DFT results

crystal & symmetry & system & functional & remark & surface energy σ [J m⁻²] \\
\hline
PdNi₂(010) surface & Immm, #71 & 3.5 Å film & PBEsol & - & 2.25 \\
LiFeP(100) surface & P4/nmm, #129 & 5.5 Å film & PBE & doubtful: it includes the strain energy of another functional's geometry & 1.65 \\
ZrGeO₄ (zirconium germanate) & I4₁/a, #88 & (001) slab, 10.5 Å film & PBEsol & - & 1.09 \\
Bi2O2Se & I4/mmm & (101) surface, 7.5 Å film & r2SCAN & doubtful: it includes the strain energy of another functional's geometry & 0.45 \\
Na4H3F & P4/mmm & (110) surface, 7.2 Å film & LDA & doubtful: it includes the strain energy of another functional's geometry & 0.43 \\
MnFe₂(0001) surface & P3̄m1, #164 & 7.1 Å film & PBEsol & doubtful & 3.07 \\
C54-titanium disilicide(001) surface & - & 10.6 Å film & PBEsol & - & 2.13 \\
ZrTi₂N₃(010) surface & Immm, #71 & 8.8 Å film & PET-OMAD-S (machine-learned potential) & - & 1.31 \\